Computed values

DFT-HSE06 run on alpha-quartz SiO2 (P3221), Al on Si's site next to interstitial H, charge -1, spin 1/2, about C1 symmetry, nucleus: O with 2 Si at 1.61 to 1.62 Å, 2.45 Å from the atom with the most spin (remark: this charge is never the stable one) finished: site-projected net spin of p character (PAW sphere) = 0.014 electrons